DFT results

SrCo2B2 (Fddd); PET-OMat-S (machine-learned potential) (remark: without LO-TO splitting); highest phonon wavenumber at q = 0 (without LO–TO splitting) 657 cm-1
lithium titanium tantalum oxide Li$_{2}$Ti$_{3}$TaO$_{8}$ (P4$_{3}$32); PBEsol (remark: without LO-TO splitting); highest phonon wavenumber at q = 0 (without LO–TO splitting) 624 cm-1
HfMgTi2P2 (I4mm); PBEsol (remark: without LO-TO splitting); highest phonon wavenumber at q = 0 (without LO–TO splitting) 338 cm-1
Ta8Pt (I4/mmm); PBEsol (remark: without LO-TO splitting); highest phonon wavenumber at q = 0 (without LO–TO splitting) 184 cm-1
Hf-Zr-Zn-In compound HfZrZn$_{12}$In$_{2}$ (I4/mmm); MACE-MPA-0 (machine-learned potential) (remark: without LO-TO splitting); highest phonon wavenumber at q = 0 (without LO–TO splitting) 176 cm-1
Co-Ru-Au compound CoRu$_{2}$Au (P4/mmm); PET-OMat-S (machine-learned potential) (remark: without LO-TO splitting); highest phonon wavenumber at q = 0 (without LO–TO splitting) 213 cm-1
calcium cadmium phosphide CaCd$_{2}$P$_{2}$ (P-3m1), +2% isotropic strain within the (0001) plane; PBEsol (remark: without LO-TO splitting); highest phonon wavenumber at q = 0 (without LO–TO splitting) 249 cm-1
C$_{4}$H$_{5}$BrIN$_{3}$ (P-1); rVV10 (remark: without LO-TO splitting); highest phonon wavenumber at q = 0 (without LO–TO splitting) 3395 cm-1
Ti-Fe-Ga compound Ti$_{3}$Fe$_{4}$Ga (P4/mmm); PET-OMat-S (machine-learned potential) (remark: without LO-TO splitting); highest phonon wavenumber at q = 0 (without LO–TO splitting) 370 cm-1
Al-Co-Ni-Cu compound AlCoNiCu (Pmmm); HSE06 (remark: doubtful; without LO-TO splitting); highest phonon wavenumber at q = 0 (without LO–TO splitting) 326 cm-1
lead cadmium sulfide Pb$_{2}$CdS$_{3}$ (I4/mmm); LDA (remark: without LO-TO splitting); highest phonon wavenumber at q = 0 (without LO–TO splitting) 261 cm-1
Li6AsSb (P-6m2); BEEF-vdW (remark: without LO-TO splitting); highest phonon wavenumber at q = 0 (without LO–TO splitting) 455 cm-1
Li$_{2}$CdGeTe$_{4}$ (I-42m); PBEsol (remark: without LO-TO splitting); highest phonon wavenumber at q = 0 (without LO–TO splitting) 359 cm-1
C$_{9}$H$_{6}$FeO$_{8}$ (P-1), P = 0.5 GPa; HSE06+D3(BJ) (remark: without LO-TO splitting); highest phonon wavenumber at q = 0 (without LO–TO splitting) 3213 cm-1
dhcp aluminum (P6$_{3}$/mmc), +0.75% isotropic strain within the (0001) plane; LDA (remark: without LO-TO splitting); highest phonon wavenumber at q = 0 (without LO–TO splitting) 322 cm-1
Rb$_{2}$SrF$_{2}$I$_{2}$ (I4/mmm); PBEsol+D3 (remark: without LO-TO splitting); highest phonon wavenumber at q = 0 (without LO–TO splitting) 299 cm-1